| formula | symmetry | case | theory | result |
|---|---|---|---|---|
| monoclinic ZrTiPt10 intermetallic | #12 | - | DFT (PBEsol) | density of states within about 0.4 eV of the Fermi level 0.774 states/eV per atom |
| MnPb4 | Fmmm | on the lattice of MnSn4 | DFT (r2SCAN) | density of states within about 0.4 eV of the Fermi level 0.503 states/eV per atom; largest spin moment on one atom 3.571 μB |
| Sn2In2Te5 | P3m1 | P3m1 order with 21% unlike pairs | rev-vdW-DF2 | density of states within about 0.4 eV of the Fermi level 0.406 states/eV per atom; energy relative to the P-3m1 order with 29% unlike pairs -3.111 meV/atom |
| orthorhombic CeNiMg3Al intermetallic | #63 | - | MS1 | density of states within about 0.4 eV of the Fermi level 0.994 states/eV per atom; spin polarisation near the Fermi level 33.02 %; largest spin moment on one atom 0.890 μB |
| tetragonal strontium scandium oxide (Sr3Sc2O7) | #139 | +1.5% biaxial strain in the (001) plane | SOGGA | density of states within about 0.4 eV of the Fermi level 0.901 states/eV per atom; energy relative to the unstrained cell 4.380 meV/atom; mean in-plane stress, positive in tension 3.369 GPa |
| trigonal tantalum vanadium tin selenide (Ta2VSnSe8) | #156 | -1% uniaxial strain along [11-20] | optB88-vdW | density of states within about 0.4 eV of the Fermi level 0.494 states/eV per atom; spin polarisation near the Fermi level 33.24 %; largest spin moment on one atom 1.384 μB |
| triclinic iron rhodium sulfide (FeRh2S4) | #2 | +2% uniaxial strain along [001] | DFT (PBEsol) | density of states within about 0.4 eV of the Fermi level 0.527 states/eV per atom; largest spin moment on one atom 1.108 μB; energy relative to the unstrained cell 1.913 meV/atom; uniaxial stress, positive in tension 2.362 GPa |
| Fe2Co7Pt3 | Cm | - | DFT (PBEsol) | density of states within about 0.4 eV of the Fermi level 1.039 states/eV per atom; spin polarisation near the Fermi level -47.38 %; largest spin moment on one atom 2.735 μB |
| orthorhombic tantalum niobium tungsten selenide (TaNb2WSe8) | #44 | - | GFN1-xTB (tight binding) | density of states within about 0.4 eV of the Fermi level 0.773 states/eV per atom |
| Co3PdTe8 | C2/m | +1.6% uniaxial strain along [010] | DFT (PBEsol) | density of states within about 0.4 eV of the Fermi level 0.537 states/eV per atom; energy relative to the unstrained cell 1.201 meV/atom; uniaxial stress, positive in tension 1.097 GPa |
| monoclinic zirconium palladium nickel phosphide (Zr3PdNi3P4) | #6 | on the lattice of Zr3PdNi3As4 | hybrid DFT (HSE06) | density of states within about 0.4 eV of the Fermi level 0.172 states/eV per atom |
| Co2PtSiGe | Amm2 | at 6 GPa | AM05 | density of states within about 0.4 eV of the Fermi level 0.832 states/eV per atom; largest spin moment on one atom 0.732 μB |